PBEsol run on AuK₂H₅ (I4mm) finished: static ε_r = 6.4
HSE06 run on Ba₂CN₂BrCl (Cm) finished: average volume per atom = 26.1 Å³/atom
HSE06 run on AlBN2 (P3m1), +4.5% shear strain between [11-20] and [1-100] finished: calculated E_g^dir = 6.316 eV
AFQMC run on AlP (P4₂/mnm) finished: cohesion energy = 4.234 eV atom⁻¹; vs observed: AlP (F-43m): cohesive energy 4.26 eV per atom (bulk 3D crystal)